Simulation summary

AuRh7 [Fm-3m, No. 225] | HSE06 | Voigt-Reuss-Hill Poisson ratio ν_VRH 0.301 | longitudinal sound velocity vl (polycrystalline) 5.616 km s⁻¹ | transverse acoustic velocity vT in polycrystalline form 2.997 km s⁻¹ | Debye temperature derived from elastic moduli 413.8 K
δ-VPO5, uniaxial strain ∥ [001]: +2% | evGW0@r²SCAN | computed min. direct gap 4.516 eV
Zr4CoN5 [I4/m, No. 87], ferromagnetically ordered | PBEsol | formation energy -1.48 eV/atom
PbBa2Te3 [P-3m1, No. 164], under biaxial strain of +2% in the (0001) plane, other dimensions fixed | HSE06 | electron band mass 0.28 m0